DFT results

Q: What does HSE06 ΔSCF on r2SCAN+rVV10 geometries give for a surface Zr atom (bonded to 6 O, and to N of the adsorbate; 0.9 Å below the adsorbate-free surface's top heavy atom) beside intact adsorbed trisilylamine on pristine monoclinic ZrO2(-111) (coverage 0.75 × 10¹⁴ cm⁻²) (remark: its lab check passed, but had no case like this; its calibration, in a metal, may not carry over; at best metastable, as a reacted form is lower; less sure for a transition metal in a compound)?
A: The core-level Zr 3d5/2 binding energy (from the vacuum level of the adsorbate-free surface, calibrated to one measured line) is 186.69 eV.